Computed values

[B2GP-PLYP-D3(BJ)//ωB97X-D3(BJ)] gas-phase dissociative ionization e⁻ + Ge(NMe2)3 → Ge(NMe2)2 + NMe2⁺ (rearranged) + 2 e⁻ (remark: not checked against measurements): thermochemical reaction threshold ΔE(0 K) = 6.81 eV
[DFT-r2SCAN] AsIn (space group F-43m), (111) biaxial tension, equal in-plane strains, zero out-of-plane normal stress: separation of the indium–arsenic neighbours most extended by the load when biaxially strained by 10% = 2.832 angstrom, separation of the indium–arsenic neighbours most extended by the load when biaxially strained by 12% = 2.874 angstrom, separation of the indium–arsenic neighbours most extended by the load when biaxially strained by 14% = 2.917 angstrom, separation of the indium–arsenic neighbours most extended by the load when biaxially strained by 16% = 2.960 angstrom, separation of the indium–arsenic neighbours most extended by the load when biaxially strained by 18% = 3.005 angstrom, separation of the indium–arsenic neighbours most extended by the load when biaxially strained by 20% = 3.051 angstrom